Calculated properties

[r2SCAN+rVV10] LiAgSe2 in P21/c: magnetization M = 0.0 Bohr magnetons per atom
[r2SCAN] Mg3BeS4 in R3m: magnetization M = 0.0 Bohr magnetons per atom
[r2SCAN+rVV10] cesium tetrabromozincate in Pnma: magnetization M = 0.0 Bohr magnetons per atom
[r2SCAN] Mn7Fe2S8 in R-3m: magnetization M = 0.0 Bohr magnetons per atom
[r2SCAN] Zr2Se3 in R-3c: magnetization M = 0.0 Bohr magnetons per atom
[HSE06] BaLa2In2O7 in P42/mnm: magnetization M = 0.0 Bohr magnetons per atom
[r2SCAN+U] Cu3AsO4 in Pmn21: magnetization M = 0.0 Bohr magnetons per atom
[r2SCAN] Na5Cd12In12 in I-43m: magnetization M = 0.0 Bohr magnetons per atom
[r2SCAN+rVV10] NaCl-type lanthanum monotelluride: magnetization M = 0.0 Bohr magnetons per atom
[r2SCAN] ThCN in C2/m: magnetization M = 0.0 Bohr magnetons per atom
[r2SCAN+rVV10] WReS3Br in P-1: magnetization M = 0.0 Bohr magnetons per atom
[r2SCAN+rVV10] Os4Te3Se5 in P1: magnetization M = 0.0 Bohr magnetons per atom
[r2SCAN+rVV10] bismuthinite (bismuth sulfide) in Pnma: magnetization M = 0.0 Bohr magnetons per atom
[r2SCAN] Zn4BeO5 in P21: magnetization M = 0.0 Bohr magnetons per atom
[r2SCAN] Ca4Pd3Ag in Im-3m: magnetization M = 0.0 Bohr magnetons per atom
[r2SCAN] HgBe4I10 in C2/m: magnetization M = 0.0 Bohr magnetons per atom
[r2SCAN] SrGa2N2 in R-3m: magnetization M = 0.0 Bohr magnetons per atom
[r2SCAN] MgMoN2 in P63/mmc: magnetization M = 0.0 Bohr magnetons per atom
[HSE06+D3] trifluorosulfonium tetrafluoroborate in P-3: magnetization M = 0.0 Bohr magnetons per atom
[r2SCAN] MgAl3Si5 in P-43m: magnetization M = 0.0 Bohr magnetons per atom
[r2SCAN] Cu2GeSb in P-6m2: magnetization M = 0.0 Bohr magnetons per atom
[r2SCAN] Hf2CCl2 in P-3m1: magnetization M = 0.0 Bohr magnetons per atom
[r2SCAN] BeZrN2 in P3m1: magnetization M = 0.0 Bohr magnetons per atom
[r2SCAN] CaDy3Ni6P6O2 in Pmma (remark: 4f moments left out): magnetization M = 0.0 Bohr magnetons per atom